Computed values

N vacancy in a stack of monoclinic HfO2(010) between TiN(001) electrodes with 3.7 more O per nm², 4.2 Å deep in the electrode from interface 1, site with 6 Ti nearest neighbours, areal density 9.4×10¹³ cm⁻²
functional: LAK
remark: one site in one model; includes a wider rearrangement of the stack; not checked against measurements
formation energy at the electrode's Fermi level (against N2 molecules): 2.54 eV

W vacancy in a stack of amorphous HfO2 between W(110) electrodes with 6.2 more O per nm², outermost electrode layer at interface 1, site coordinated by 2 O + 6 W, 8.8×10¹³ cm⁻²
functional: HSE06
remark: one site in one model; includes a wider rearrangement of the stack; a hybrid's energy for a metal is a doubtful reference; not checked against measurements
formation energy at the electrode's Fermi level (against bcc W): 0.62 eV

an N vacancy in a stack of monoclinic ZrO2(010) between TiN(001) electrodes with 5.5 more O per nm², in the electrode's outer plane at interface 1, at a site bonded to 5 Ti, 9.2×10¹³ per cm²
functional: r²SCAN
remark: one site in one model; the defect moves or rebonds away from this site; includes a wider rearrangement of the stack; not checked against measurements
formation energy at the electrode's Fermi level (against N2 molecules): -0.66 eV

Ta_Al in an amorphous-Al2O3 stack between TaN(001) electrodes carrying 4.8×10¹⁴ additional O per cm², z = 2.4 Å from the electrode's outer plane, interface 1, 4 O coordination, 8.0×10¹³ cm⁻²
functional: LAK
remark: one site in one model; includes a wider rearrangement of the stack; not checked against measurements
formation energy at the electrode's Fermi level (against bcc Ta and fcc Al): 0.98 eV

La on Al's site in a stack of amorphous Al2O3 between Mo(110) electrodes, z = 2.7 Å from the electrode's outer plane, interface 1, 4 O coordination, 8.9×10¹³ cm⁻²
functional: r²SCAN
remark: one site in one model; includes a wider rearrangement of the stack; not checked against measurements
formation energy at the electrode's Fermi level (against double hcp La and fcc Al): -0.39 eV

O interstitial in an electrode/dielectric/electrode stack of (001)-oriented monoclinic HfO2 between Ti3AlC(001), 2.1 Å from the outermost electrode layer at interface 2, areal density 7.5×10¹³ cm⁻²
functional: LAK
remark: one site in one model; includes a wider rearrangement of the stack; far spins add noise; not checked against measurements
formation energy at the electrode's Fermi level (against O2 molecules): -5.24 eV

an O vacancy in a stack of amorphous SiO2 between TaN(001) electrodes with 4.0 more O per nm², 5.9 Å from the electrode's outer plane at interface 1, in the amorphous SiO2, at a site bonded to 2 Si, 8.0×10¹³ per cm²
functional: r²SCAN
remark: one site in one model; not checked against measurements
formation energy at the electrode's Fermi level (against O2 molecules): 5.77 eV
energy to move this site's O to the nearer interface (negative if favourable): 2.07 eV

an O vacancy in a stack of monoclinic HfO2(010) between Mo(110) electrodes, 2.2 Å from the electrode's outer plane at interface 2, at a site bonded to 2 Hf + 1 Mo, 9.4×10¹³ per cm²
functional: LAK
remark: one site in one model; not checked against measurements
formation energy at the electrode's Fermi level (against O2 molecules): 4.38 eV
scavenging energy to move this site's O into the electrode (negative if favourable) (between the electrode's inner atoms): 3.77 eV
energy to move this site's O to the nearer interface (negative if favourable): -0.56 eV

F on O's site in a stack of amorphous SiO2 between W(110) electrodes with 1.8 more O per nm², N = 8.8×10¹³ cm⁻², 3.0 Å from the electrode's outermost plane at interface 1, site with 1 Si and 2 W bonds
functional: LAK
remark: one site in one model; the defect moves or rebonds away from this site; includes a wider rearrangement of the stack; not checked against measurements
formation energy at the electrode's Fermi level (against F2 molecules and O2 molecules): -0.88 eV

interstitial N in a stack with an a-HfO2 dielectric and Ru(0001) top and bottom electrodes, 1.0 Å from the outermost electrode layer at interface 1, areal density 10.5×10¹³ cm⁻²
functional: HSE06
remark: one site in one model; its own relaxation would lower it; run without spin; not checked against measurements
formation energy at the electrode's Fermi level (against N2 molecules): -1.38 eV

N_O in the TaN(001)/a-HfO2/TaN(001) stack, N = 8.0×10¹³ cm⁻², 2.1 Å from the electrode's outermost plane at interface 1, site with 3 Hf and 1 Ta bonds
functional: HSE06
remark: one site in one model; not checked against measurements
formation energy at the electrode's Fermi level (against N2 molecules and O2 molecules): 2.37 eV

C_i in a stack of amorphous SiO2 between Ru(0001) electrodes at 1.1 excess O per square nanometre, 1.0 Å from the outermost electrode layer at interface 1, areal density 10.5×10¹³ cm⁻²
functional: PBEsol
remark: one site in one model; not checked against measurements
formation energy at the electrode's Fermi level (against graphite): -0.09 eV

interstitial H in a stack of orthorhombic Hf0.5Zr0.5O2 between W(001) electrodes, 3.0 Å inside the electrode from interface 1, 7.5×10¹³ per cm²
functional: r²SCAN
remark: one site in one model; not checked against measurements
formation energy at the electrode's Fermi level (against H2 molecules): 0.60 eV

substitutional Cl_O in a TiN(111)/o-Hf0.5Zr0.5O2/TiN(111) stack, N = 6.3×10¹³ cm⁻², 1.6 Å from the electrode's outermost plane at interface 1, site with 3 Ti and 1 Zr bonds
functional: r²SCAN
remark: one site in one model; the defect moves or rebonds away from this site; not checked against measurements
formation energy at the electrode's Fermi level (against Cl2 molecules and O2 molecules): 3.52 eV

O vacancy in a stack of amorphous HfO2 and amorphous SiO2 between TiN(001) electrodes with 1.7 more O per nm², 2.1 Å from the electrode's outer plane at interface 1 (with the amorphous HfO2), at a site bonded to 2 Hf + 1 Ti, 8.6×10¹³ per cm²
functional: r²SCAN
remark: one site in one model; the defect moves or rebonds away from this site; not checked against measurements
formation energy at the electrode's Fermi level (against O2 molecules): 6.23 eV
scavenging energy to move this site's O into the electrode (negative if favourable) (between the electrode's inner atoms): 7.76 eV
scavenging energy to move this site's O into the electrode (negative if favourable) (in a vacancy of N that the electrode already has): 1.65 eV
energy to move this site's O to the nearer interface (negative if favourable): 1.54 eV

W on Al's site in a stack of amorphous Al2O3 between W(110) electrodes with 6.2 more O per nm², z = 2.4 Å from the electrode's outer plane, interface 1, 4 O coordination, 8.8×10¹³ cm⁻²
functional: PBEsol
remark: one site in one model; includes another atom's leaving its site; not checked against measurements
formation energy at the electrode's Fermi level (against bcc W and fcc Al): 4.99 eV